Simulation summary

Calculations on a two-dimensional (2D) nanosheet of ordered InTe0.5Se0.5 with r²SCAN+D3(BJ) (remark: doubtful) yield an ionization potential of 5.62 eV. Calculations on Na2WSe4 (space group Fd-3m) with PET-MAD-S 1.6 (machine-learned potential) yield a volume of 27.8 Å³ per atom.